DFT results

Task: estimate the DD-r2SCANH with spin-orbit coupling result for Ba₃O₄Zn in R3m.
Answer: excess of the least direct gap over the band gap by DD-r2SCANH 0.00 eV

Q: What does a fit to the RPA's screening (on r2SCAN's bands) give for I₂Mg₉Se₈ in R-3m?
A: The inverse range of the screening is 1.22 Å⁻¹.

Q: What does r2SCAN+rVV10 give for KCuAl2Se4 in Ama2?
A: The calculated band gap is 2.0 eV.

Task: estimate the r2SCAN result for TlHF2 in I4/mcm.
Answer: calculated least direct gap 4.03 eV

Q: What does r2SCAN give for Ga₅O₁₄PbSm₃ in P3?
A: The bulk modulus is 137 GPa.

Q: What does PBEsol give for MgPt₂Sc in Fm-3m?
A: The density is 11.65 g/cm³ and the states at Fermi level is 0.51 per eV per atom.

Task: estimate the r2SCAN+rVV10 result for KLiBe2F6 in C2/c.
Answer: volume 11 Å³/atom

Task: estimate the derived from G0W0@r2SCAN (with r2SCAN's spin-orbit coupling added) result for BaHgSTe in Cmc2₁.
Answer: calculated mismatch between 1.7 eV and the gap by G0W0 with spin-orbit coupling 0.13 eV

Q: What does PBEsol, harmonic give for HfSb₂ in I4/mcm (element: Sb)?
A: The root-mean-square displacement of Sb along one axis at 298 K by PBEsol is 0.080 Å.

Q: What does r2SCAN+rVV10 give for InO₄RbSi in Pna2₁?
A: The density is 4.20 g/cm³, the energy above competing phases is 63 meV/atom and the cohesive energy is 5.21 eV/atom.

Task: estimate the r2SCAN+rVV10 result for Ca4PdN3 in Amm2.
Answer: formation energy -0.8 eV/atom

Task: estimate the r2SCAN+rVV10 result for CeKO₆SbSr in F-43m.
Answer: density 5.51 g/cm³, energy above competing phases 25 meV/atom and cohesive energy 5.40 eV/atom